r²SCAN run on YNbSe4 in C2/c, ε_biax = +1% in the (010) plane finished: frequency of the lowest Γ-point optical mode (negative values denote imaginary frequencies) = 58.37 cm-1
PET-MAD-S 1.6 (machine-learned potential) run on InGaBAs3 in Imm2 finished: frequency of the lowest Γ-point optical mode (negative values denote imaginary frequencies) = 59.58 cm-1, directionally averaged lattice thermal conductivity κL at 300 K = 17.53 W/(m·K), direction-averaged lattice contribution to the thermal conductivity at 300 K with every element isotopically pure = 17.79 W/(m·K)